Calculated properties

Si3C5 in P-43m / GFN1-xTB (tight binding) / mixing energy relative to C and Si in the Fd-3m structure: 367.9 meV atom⁻¹
CdCl$_{2}$, neutral chlorine vacancy (V$_\text{Cl}$) in a sheet, under +0.8% of biaxial strain in its plane, 36-atom cell, Cl-rich / PBEsol / E$_{form}$: 3.39 eV
TaWMoSi$_{6}$ in Fmm2, orthorhombic, (100) facet, 9.1 Å film / r²SCAN / surface energy per unit area: 2.29 J m⁻²
ScGe$_{2}$SbS$_{5}$ in P3m1, trigonal, 2D sheet, 2 layers / LDA (remark: doubtful) / electron work function: 6.61 eV
Zr$_{2}$CS MAX phase, chlorine-on-sulfur substitution (Cl$_\text{S}$), 25% Cl / PBEsol / length of lattice vector a: 3.383 Å / c-axis lattice parameter: 12.26 Å / average distance from the impurity site to the 6 nearest atoms: 2.795 Å / relative change in mean atomic volume: 0.941 %
YScN$_{2}$ in P4/nmm, tetragonal, (100) facet, 6.7 Å film / HSE06 / theoretical band gap: 1.81 eV
TaVO$_{5}$ in P2$_{1}$/m, monoclinic, (010) facet, 9.3 Å film / r2SCANh / theoretical band gap: 2.36 eV
TiTaSi$_{4}$ in F222, orthorhombic / PBEsol / length of lattice vector a: 4.775 Å / b: 8.247 Å / c-axis lattice parameter: 8.563 Å / D$_{calc}$: 6.720 g/cm³ / average nearest-neighbour interatomic distance: 2.530 Å / minimum nearest-neighbour distance: 2.513 Å
HfZrNb2O8 in I-42m / PBEsol / D$_{calc}$: 7.601 g/cm³ / average nearest-neighbour interatomic distance: 2.051 Å / length of lattice vector a: 5.023 Å / c-axis lattice parameter: 10.10 Å / mean Zr–neighbor distance (4 nearest neighbors): 2.075 Å / mean Hf–neighbor distance (4 nearest neighbors): 2.058 Å
SnSiGeN4 in Pm / PBEsol / electron band mass: 0.28 m_e
HgZnSeTe in P3m1, trigonal, (11-20) facet, 6.4 Å film / HSE06 / valence band maximum below the vacuum level: 5.89 eV
La$_{2}$MgIn$_{9}$ in P-3m1, trigonal / PBE / formation energy from the elements: -0.32 eV/atom
LiBiO$_{3}$ in R-3c, rhombohedral / PBE / length of lattice vector a: 5.452 Å / c-axis lattice parameter: 14.45 Å / D$_{calc}$: 7.066 g/cm³ / average nearest-neighbour interatomic distance: 1.967 Å / mean Li–neighbor distance (3 nearest neighbors): 1.924 Å
Ag in Fm-3m, (001) surface, 6.2 Å film / PBE / average nearest-neighbour interatomic distance: 2.903 Å / z$_{max}$ − z$_{min}$ of the slab's atomic positions: 4.062 Å / minimum nearest-neighbour distance: 2.903 Å
zinc-blende InBi, (110) facet, 19.4 Å film / PBE / surface energy per unit area: 0.26 J m⁻²
CdCoO2 in R-3m / PBEsol / elastic stiffness c12: 150.6 GPa / elastic stiffness c13: 156.8 GPa / elastic stiffness c33: 249.9 GPa / elastic stiffness c44: 54.80 GPa / largest local spin magnetic moment μ$_{spin}$: 2.490 μB
Mg3Cd, (111) film, about 13 Å thick, with Sn for the outermost Cd / RPBE (remark: doubtful) / electron work function: 3.28 eV
MgPb in Pmma, orthorhombic / PBEsol / average Fermi velocity: 11.45 10⁵ m/s
HfSSe in P3m1, trigonal, 2D sheet, 1 layer / PBE (remark: doubtful) / EA: 5.20 eV
theta-Al2O3 in C2/m, (100) surface, 5.7 Å film / PBE / EA: 2.73 eV; vs experimental value: Al2O3 (phase not stated): electron affinity 1.92 eV
SnSSe, neutral tin vacancy (V$_\text{Sn}$) (next to 4 S and 2 Se) in a sheet, 27-atom cell, from the pure elements / PBE (remark: doubtful: it includes the strain energy of another functional's geometry) / E$_{form}$: 3.03 eV
Cd$_{4}$Se$_{2}$STe in Pmm2, orthorhombic / r²SCAN / atomic volume: 29.4 Å^3/atom
BiPTa$_{2}$O$_{4}$S$_{4}$ in Cm, monoclinic, 2D sheet, 1 layer / PET-OMAD-S+D3(BJ) (machine-learned potential) / cleavage energy: 0.55 J m⁻²
MnFe$_{6}$ in C2/m, monoclinic, (100) facet, 13.1 Å film / PBEsol / average nearest-neighbour interatomic distance: 2.397 Å / z$_{max}$ − z$_{min}$ of the slab's atomic positions: 12.25 Å / minimum nearest-neighbour distance: 2.346 Å